{"formula": "low-density amorphous structure of InGaZnO4 at 5.24 grams per cubic centimetre", "case": "24 In atoms, sample 5, generated by quenching, no defect introduced", "xc": "HSE06 on r2SCAN geometries", "remark": "such values missed their lab check, which had only other elements; a learned potential made the glass", "mean absolute ¹¹⁵In NQCC (C_Q) over all In nuclei [MHz]": 230, "⟨abs(C_Q)⟩ of ¹¹⁵In over the 17 sites with 5 In–O bonds each [MHz]": 220, "⟨abs(C_Q)⟩ of ¹¹⁵In over the 6 sites with 6 In–O bonds each [MHz]": 243}